Simulation summary

| formula | space group | system | lab value | theory | remark | electron effective mass m* [m0] |
|---|---|---|---|---|---|---|
| tetragonal K₂MgBr₂Cl₂ | I4/mmm | - | - | PBEsol | - | 0.36 |
| SnGeO3 | R-3 | +2% uniaxial strain along [11-20] | - | r²SCAN-L | doubtful | 0.91 |
| MoSe2 | P-6m2 | - | MoSe2 (P63/mmc): electron mass = 0.8 m_e (monolayer) | LDA | - | 0.63 |
| Cu2ZnSiS2Se2 | Fmm2 | at 4 GPa | - | LDA | - | 0.16 |
| triclinic C₆H₁₆O₁₄ | P-1 | - | - | r²SCAN+D3(BJ) | - | 0.68 |
| monoclinic C₆H₄BCl₃N₂Se | C2/m | - | - | rVV10 | - | 2.62 |
| Rb2MgCdF6 | Fm-3m | - | - | HSE06 | - | 0.53 |
| orthorhombic ScTeCl | Pmmn | - | - | r²SCAN+D3(BJ) | - | 1.55 |